DFT results

At the r²SCAN level, an In atom (bonded to 5 O; 3.45 Å from the defect) at interstitial H (charge +1; as a hydroxyl; nearest metals Ga at 2.3 Å, Ga at 2.5 Å, In at 3.2 Å, Ga at 3.4 Å and In at 3.5 Å) in amorphous phase of InGaZnO₄ (270 K/ps quench) (remark: not checked against measurements; a learned potential made the glass; includes a lasting rearrangement of the glass; without the cell's charged background, about 0.2 eV higher per unit of positive charge; with the core hole its sign may differ) shows an initial-state In 1s core-level binding energy shift relative to the In average in the defect-free film of 0.26 eV and an In 1s BE shift (initial state only, same atom, defective minus pristine) of 0.03 eV.

According to r²SCAN+rVV10, free-standing monolayer 1H-MoS₂ with a 21.8°, S-S-bonded 5-7 tilt boundary and one adsorbed Ti atom (remark: not checked against measurements; the atom falls into the opening, which then holds it; a hop in from further out wasn't calculated; leaving the opening costs more) has an out-of-plane migration barrier through the layer from the landing site of 0.00 eV.

At the r²SCAN+rVV10//rev-vdW-DF2 level, the elementary step Al(CH₃)₃Cl* + * → Al(CH₃)₂Cl* + CH₃* on Rh(111) (remark: this method puts whole depositions too far uphill; a pose with a barely broken bond is lower; the slab's lower magnetic state isn't used) shows a reaction energy for separately adsorbed reactants and products of -1.55 eV.

At the PBEsol on r²SCAN+rVV10 geometries level, anatase TiO2 with 2 Sb for Ti and 2 N for O in 8 formula units (lowest arrangement found, stress-free, space group Pmm2, the ideal anatase cell's axes a ≤ b) (remark: this method missed its lab check) shows an electronic contribution to the permittivity along a of 6.80, a high-frequency dielectric constant along b of 6.13 and an ε_∞ along c of 6.42.

According to r²SCAN, As on N's site at the threading edge (a-type) dislocation in GaN (space group P63mc) (Burgers vector 1/3⟨11-20⟩, line along [0001], glide plane (1-100), core structure: 5/7 ring, one defect per 10.4 Å of line) (remark: not checked against measurements) has a (+2/+1) transition level above the bulk valence band maximum for the defect at the dislocation core of 1.18 eV, a (+1/0) transition level above the bulk valence band maximum for the defect at the dislocation core of 1.51 eV and a +1/0 charge-state transition energy in the bulk crystal, away from the dislocation, referenced to the bulk valence band edge of 0.07 eV.

At the PBE0-D3(BJ)//ωB97X-D3(BJ) level, the gas-phase dissociative electron attachment e⁻ + ZnCl(hfac) → Zn(hfac) + Cl⁻ (hfac: hexafluoroacetylacetonato) (remark: not checked against measurements) shows a thermochemical threshold at 0 K of 0.87 eV.

At the a collision-limit estimate on ωB97M-V//PBE0-D3(BJ) level, the gas-phase reaction CrO2(NEtMe)2 → CrO2(NEtMe) + NEtMe (remark: not checked against measurements; unsure, as CCSD(T) disagrees) shows a log₁₀ of the upper-bound high-pressure-limit rate coefficient in s⁻¹ at 200 °C of -2.2, a log₁₀ of the upper-bound high-pressure-limit rate coefficient in s⁻¹ at 300 °C of 1.7 and a log₁₀ of the upper-bound high-pressure-limit rate coefficient in s⁻¹ at 400 °C of 4.5.

At the RPBE//rev-vdW-DF2 level, the reaction NH2N* → NHN* + H* on Cu(111) (remark: not checked against measurements) shows a reaction energy for separately adsorbed reactants and products of 0.42 eV.

At the LAK on r²SCAN geometries level, heavily doped Si (Fd-3m) with Te substituting for 1.85% of the host atoms (9.2×10²⁰ cm⁻³) (periodic dopants in charge state q = 0, undoped lattice parameters from r2SCAN, w/o SOC) (remark: not checked against measurements) shows a penetration of the Fermi level into the conduction band of the impurity-free host with as many electrons in a uniform positive background of 0.375 eV.

According to scalar-relativistic r²SCAN, the isolated neutral Co–Cu diatomic system (Φ = V/V_C, with V_C the bare-nucleus Coulomb repulsion, lowest electronic state found) (remark: not checked against measurements; r2SCAN's free Co atom has a configuration that isn't the lowest in CCSD(T)) has a screening function φ(1.5 Å) of 0.000721, a screening function φ(1.6 Å) of 0.000343, a screening function φ(1.8 Å) of -0.000103 and a screening function φ(2 Å) of -0.000308.

According to rev-vdW-DF2, the Ru(101̄1) surface with adsorbed Ru(CH₃C(CH)C(CH₂)CH₃) (remark: this method missed its lab check) has a formation energy relative to Ru(s), CH₄(g) and H₂(g) of 4.40 eV.

According to r²SCAN+rVV10//rev-vdW-DF2, the reaction MoCp2* → Mo(Cp)* + (Cp)* on Mo(110) (remark: the same calculation in rev-vdW-DF2 missed its lab check) has an E_TS − E_IS, with the adsorbed reactant as initial state of 0.48 eV.

According to CCSD(T)//PBE0-D3(BJ), the gas-phase reaction GaMe2(SH) → GaMe2 + SH (remark: not checked against measurements) has a bond dissociation enthalpy, ΔH_298 of 374.9 kJ mol⁻¹.

At the RPBE on rescaled r²SCAN geometries level, a freestanding [111]-oriented nanowire, 0.57 nm in diameter, of tantalum (space group Im3̄m, cubic) (4-atom repeat unit, axial transport at 300 K) (remark: not checked against measurements; partly reconstructed from the ideal cut) shows a ballistic-limit conductance (chemical potential shift Δμ = -0.2 eV) of 5.54 G₀, a ballistic-limit conductance (chemical potential shift Δμ = -0.1 eV) of 4.69 G₀, a ballistic-limit conductance (chemical potential shift Δμ = +0.1 eV) of 5.30 G₀ and a ballistic-limit conductance (chemical potential shift Δμ = +0.2 eV) of 4.76 G₀.

According to harmonic transition-state theory on rev-vdW-DF2, the reaction Co(Me-amd)2* → Co(CH3NC(CH3)NCH2)(Me-amd)* + H* on Al/Co-terminated CoAl(110) (Me-amd: N,N'-dimethylacetamidinate) (remark: this method missed its lab check on barriers) has a log10 of the forward rate coefficient in s⁻¹ at 200 °C of 8.0, a log10 of the forward rate coefficient in s⁻¹ at 300 °C of 8.8, a log10 of the forward rate coefficient in s⁻¹ at 400 °C of 9.3, a base-10 logarithm of the per-site reverse rate constant in s⁻¹ at 300 °C and unit coverages of 3.5 and a log10 of the reactive sticking probability at 300 °C of 0.0.

According to r²SCAN, H migration by the interstitial mechanism in TaB2 (space group P6/mmm) (at the highest saddle for diffusion in three dimensions, H next to 2 B) (remark: the real crystal is probably full of vacancies, unlike this ideal one) has a minimum H-B distance of 1.29 Å, a separation of the hydrogen atom from the closest ideal H-neighboring boron lattice site of 1.19 Å and a jump length of H of 1.40 Å.

At the r²SCAN-D4//ωB97X-D3(BJ) level, gaseous Ta(NtBu)(NEt2)2 (name: (tert-butylimido)bis(diethylamido)tantalum) (remark: not checked against measurements) shows a vertical IE of 6.16 eV, an IE_ad (rearranged cation structure) of 5.52 eV, a vertical first electron affinity of 0.26 eV, an EA (adiabatic) of 0.40 eV and a first VDE of the corresponding monoanion of 0.42 eV.

At the PBE0-D3(BJ) level, the gas-phase reaction Al(C2H5)2F → AlH(C2H5)F + C2H4 (remark: the same calculation in ωB97M-V missed its lab check) shows an enthalpy change for the reaction at 298 K of 137.3 kJ mol⁻¹ and an entropy change on reaction at a temperature of 298 K and a pressure of 1 bar of 147 J/(mol K).

According to scalar-relativistic r²SCAN, the isolated neutral He–Be diatomic system (lowest-energy state found, separate α and β spatial orbitals) has a number of excess majority-spin electrons at a distance of 1.2 Å of 0.00, a number of excess majority-spin electrons at a distance of 1.3 Å of 0.00, a number of excess majority-spin electrons at a distance of 1.4 Å of 0.00, a number of excess majority-spin electrons at a distance of 1.5 Å of 0.00, a number of excess majority-spin electrons at a distance of 1.6 Å of 0.00 and a number of excess majority-spin electrons at a distance of 1.8 Å of 0.00.

According to a collision-limit estimate on PBE0-D3(BJ), the gas-phase reaction TaCl(NH2)4 → Ta(NH2)4 + Cl (remark: not checked against measurements) has a log₁₀ of the upper-bound high-pressure-limit rate coefficient in s⁻¹ at 200 °C of -30.0, a log₁₀ of the upper-bound high-pressure-limit rate coefficient in s⁻¹ at 300 °C of -21.8 and a log₁₀ of the upper-bound high-pressure-limit rate coefficient in s⁻¹ at 400 °C of -16.1.

At the CCSD(T)//ωB97X-D3(BJ) level, the gas-phase abstraction WF6 + SiH3 → WF5 + SiH3F (remark: the same calculation in ωB97M-V missed its lab check on transition metals' reaction enthalpies; strong spin-orbit coupling is left out) shows a molar reaction enthalpy Δ_rH at T = 298 K of -131.7 kJ mol⁻¹.

According to ωB97M-V//r²SCAN+rVV10, (ethylcyclopentadienyl)(pyrrolyl)ruthenium adsorbed on a full inhibitor layer of acetylacetone (enol) (bound by Hacac + NH2* → C5H7O2* + NH3; 3.4 per nm²) on a-Si₃N₄ with 4.3 NH₂/nm² and 4.3 NH/nm² (supercell area of 1.16 nm²) (remark: not checked against measurements; one patch of a glass that a learned potential made; the slab has a lower form) has a molecular ΔE_ads (negative for binding) of -0.83 eV.

At the r²SCAN+rVV10 level, interstitial N at the coincidence interface of Al-terminated θ-CuAl2(001) with two sheets of graphene (most stable site, one solute atom per 1.08 nm², matched at 3:20 surface cells, rotated by 15°, graphene strained by 3.5% and -0.4%) (remark: an idealized interface, with no sites tried inside the graphene) shows a nearest Al neighbor distance of the N solute of 1.82 Å, a Bader charge of solute N of -2.37 e, a μ_Hirshfeld(N solute) of 0.00 μ_B and an atomic volume of the N solute (Voronoi) of 13.1 Å3.

At the DD-PBE0 on r²SCAN geometries level, an interstitial Na in organosilicate glass (SiCOH) with CH₂ making up a quarter of the inter-silicon bridges (total charge +1, sample mean over the set of cells) (remark: not checked against measurements; the glass is a bond-switching model) shows an activation barrier for moving 10 Å from the ground-state site of 0.70 eV.

According to HSE06 ΔSCF, an O atom (bonded to 2 Si at 1.62 to 1.64 Å with an angle of 130°; 2.6 Å from the defect's centre; 0.2 Å into the Si from the interface) at interstitial H (charge 0; spin moment 1 μB; 1.9 Å into the Si from the interface) in a stack of SiO2 on Si(001) (model 2) (remark: atoms' shifts narrowly missed their lab check; one small model of the interface; the mean of any spin-split line) has an O 1s CLS vs. the same atom with the defect absent of -0.11 eV.

According to scalar-relativistic LDA, the isolated neutral Fe–Kr diatomic system (zero of energy at infinitely separated atoms, lowest electronic state obtained) (remark: not checked against measurements) has an energy relative to the separated atoms at R = 0.25 Å of 9641.5 eV, an energy relative to the separated atoms at R = 0.3 Å of 6361.2 eV, an energy relative to the separated atoms at R = 0.35 Å of 4266.9 eV, an energy relative to the separated atoms at R = 0.4 Å of 2911.8 eV, an energy relative to the separated atoms at R = 0.45 Å of 2065.9 eV and an energy relative to the separated atoms at R = 0.5 Å of 1514.2 eV.

At the r²SCAN level, cobalt replacing zinc at the intrinsic stacking fault on the (111) plane in zinc sulfide (space group F4̄3m, cubic) (charge state 0) shows a magnetic moment of the cobalt atom on the lattice site closest to the fault of 2.47 μ_B and a magnetic moment of Co far from the fault of 2.46 μ_B.

At the PBEsol on HSE06 geometries level, P on the O site in β-gallium oxide (charge 0, spin 1/2, on the O site with 3 Ga at a mean 1.91 Å, about Cs symmetry, nucleus: Ga with 3 O at 1.83 to 1.84 Å and 1 P at 2.20 Å, 2.2 Å from the atom with the most spin) (remark: this charge is never the stable one) shows an e²qQ/h for ⁶⁹Ga of 6.33 MHz and a local spin population from Voronoi analysis of 0.011 electrons.

At the CCSD(T)//PBE0-D3(BJ) level, the gas-phase reaction MoMe6 + NH3 → MoMe5(NH2) + CH4 (remark: not checked against measurements) shows a ΔH(298 K) of reaction of -79.7 kJ mol⁻¹.

At the rev-vdW-DF2 level, cleavage of hydrogen from surface-bound CH₃CNCH₃, with CH₃CNCH₂ and H both staying adsorbed, on θ-CuAl₂(001) terminated by aluminum (remark: this method missed its lab check) shows an E_TS − E_IS, with the adsorbed reactant as initial state of 0.85 eV.

According to HISS, an interface-adjacent H interstitial at the coherent Al₀.₂₅Ga₀.₇₅N/GaN(0001) heterointerface (5.0 Å into the Al0.25Ga0.75N from interface 1, the Ga face, (0001), of GaN against Al0.25Ga0.75N, bonded to 1 Ga + 1 N at charge +1, bonded to 1 Al + 2 Ga at charge -1) (remark: one site in one model; shallow levels aren't counted) has an energetically favoured charge state with E_F at the top of the GaN valence band of 1 e and an equilibrium charge state with E_F at the conduction band edge of GaN of -1 e.

At the transition-state theory on HSE06-D3(BJ)//r²SCAN+rVV10 level, the reaction [C2H5O]* + HfCl4 → Cl* + [C2H5O]HfCl3 at a full inhibitor layer of ethanol (bound by EtOH + OH* → C2H5O* + H2O; 4.7 per nm²) on amorphous Ta2O5 with 4.7 OH per nm² (1.27 nm² cell, gas at 10 Pa) (remark: not checked against measurements; from a constrained structure, not a true saddle; in the adsorbed product the ligand only bridges to the surface; one patch of a glass that a learned potential made; the products lie above the transition state; the slab has a lower form; the top may be a constrained point on the way into the layer; with estimated vibrations) shows a log10 of net reaction events per site per second at 150 °C, disregarding competing reactions of 3.1, a log10 of net reaction events per site per second at 250 °C, disregarding competing reactions of 2.4 and a log10 of net reaction events per site per second at 350 °C, disregarding competing reactions of 2.0.